According to r²SCAN, O at the (20-21)[1-210] symmetric tilt grain boundary of hcp Ru (lowest-energy site, one solute atom per 0.72 nm²) has a closest O-Ru separation at the solute atom of 2.06 Å, a q<sub>Bader</sub> of the O solute of -1.04 e and a site volume of the O solute from Voronoi tessellation of 9.8 Å3.